Formula	Symmetry	Case	Theory	Remark	Result
monoclinic Rb2S2Se2SrZn2	#8	-	MACE-MPA-0 (machine-learned potential)	-	V/N 29.1 Å3/atom
trigonal Cl6Cr2In (11-20)	#162	9.3 Å thick film	LDA	-	net magnetic moment μ 0.78 μB/atom
orthorhombic BaBi2CaHg (010)	#36	9.3 Å thick film	PBEsol	-	average nearest-neighbor distance ⟨d_NN⟩ 3.087 angstrom; film thickness t from the outermost nuclear positions 6.979 angstrom; min. internuclear distance 2.908 angstrom
orthorhombic Bi3Br2NaO4	#38	-	HISS	-	computed minimum direct energy gap 4.296 eV
tetragonal Ag3Cu (110)	#123	4.0 Å thick film	r²SCAN+SOC	-	specific surface energy 1.12 J/m^2
triclinic Pt4SSe5Te2	#1	-	rev-vdW-DF2	-	electronic DOS in a window of about ±0.4 eV centered on the Fermi energy 0.296 states/eV per atom
cubic In2OSc6	#225	-	MACE-MPA-0 (machine-learned potential)	-	V/N 20.4 Å3/atom
tetragonal CuNiV2 (110)	#123	8.8 Å thick film	LDA	-	electronic DOS in a window of about ±0.2 eV centered on the Fermi energy 1.172 states/eV per atom
RbK2Nb3O9	P3m1	-	HSE06	-	computed energy band gap 4.02 eV
rhombohedral LiLuTe2 (11-20)	#166	10.5 Å thick film	mBEEF	-	E_vac − E_CBM 3.71 eV
tetragonal Li4SSe (101)	#123	10.0 Å thick film	PBEsol	-	E_vac − E_CBM 1.31 eV
W2B	I4/mcm	(101) surface, 5.4 Å film	r²SCAN	-	electronic DOS in a window of about ±0.2 eV centered on the Fermi energy 0.676 states/eV per atom
monoclinic Ba4I2PdSe	#10	neutral palladium self-interstitial, 32-atom host supercell	r²SCAN+SOC	-	electronic DOS in a window of about ±0.4 eV centered on the Fermi energy 0.598 states/eV per atom
tetragonal FeTa5 (110)	#123	9.0 Å thick film	HSE06	-	net magnetic moment μ 0.11 μB/atom
tetragonal FeNi2W	#123	manganese on the iron site, Mn doping level: 12.5%	HSE12s	-	electronic DOS in a window of about ±0.4 eV centered on the Fermi energy 0.530 states/eV per atom
4H-zinc sulfide	-	germanium on the zinc site (site 2 of 2), on 1 of 16 sublattice sites	r²SCAN+rVV10	-	substitutional energy 2.81 eV
monoclinic Br6Mg2Ni	#12	ultrathin sheet, 2-layer stack	r²SCAN+D3(BJ)	-	net magnetic moment μ 0.22 μB/atom
Y5Bi4Se	I4/m	-	r²SCAN+SOC	doubtful: it includes the strain energy of another functional's geometry	enthalpy of formation -1.29 eV/atom
hexagonal PdS2V	#187	-	PBEsol+DMFT	-	maximum long-time d-shell magnetic moment in the paramagnetic phase 0.308 μ_B; max. d-shell μ_inst 1.814 μ_B; m*/m_band 1.319
rhombohedral CuRh2Sc4Zn (10-10)	#166	6.6 Å thick film	PBEsol	-	workfunction 3.45 eV
monoclinic Cu2InSSe2	#9	-	PBEsol	-	frequency of the lowest Γ-point optical mode (negative values denote imaginary frequencies) 50.60 1/cm
orthorhombic N4NbTa2V	#25	neutral niobium monovacancy, 32-atom host supercell	HSE06	-	electronic DOS in a window of about ±0.4 eV centered on the Fermi energy 0.144 states/eV per atom; spin polarization near the Fermi level 17.19 %; total magnetic moment per cell 1.945 μ_B; largest on-site spin moment 0.920 μ_B
trigonal CrRbSe2 (11-20)	#164	3.8 Å thick film	HSEsol	-	net magnetic moment μ 0.75 μB/atom
rhombohedral AuBa2BrO2 (11-20)	#166	6.4 Å thick film	r²SCAN+D4	-	valence band maximum below the vacuum level 3.59 eV
Pt4Cu3Sn	I4/mmm	(100) surface, 10.0 Å film	HSE06	-	computed energy band gap 0.00 eV
RbHgBr3	C2/m	-	PBEsol	-	frequency of the lowest Γ-point optical mode (negative values denote imaginary frequencies) 13.50 1/cm; ⟨ε_∞⟩ 3.526; n_avg (long-wavelength limit, mean over directions) 1.878
LaY2ScO6	Cm	(010) surface, 5.6 Å film	vdW-DF-C09	doubtful: it includes the strain energy of another functional's geometry	specific surface energy 1.48 J/m^2
rhombohedral HfPd3 (0001)	#166	18.3 Å thick film	HSE06	doubtful: it includes the strain energy of another functional's geometry	specific surface energy 1.56 J/m^2
Cu3AsSSe3	Cm	Ge substituting for As, 1 in 4	r²SCAN+SOC	-	electronic DOS in a window of about ±0.4 eV centered on the Fermi energy 0.352 states/eV per atom
rhombohedral AcSe2Tl (11-20)	#166	9.0 Å thick film	HSE06	-	average nearest-neighbor distance ⟨d_NN⟩ 3.028 angstrom; film thickness t from the outermost nuclear positions 6.637 angstrom; min. internuclear distance 2.944 angstrom
monoclinic Mg6SSeTe4	#8	-	PET-OMat-S+D3(BJ) (machine-learned potential)	-	V/N 29.7 Å3/atom
orthorhombic Hf5In3	#65	neutral hafnium monovacancy (site 3 of 3), 32-site supercell, μ_Hf at the Hf-rich limit	r²SCAN	-	formation enthalpy 1.76 eV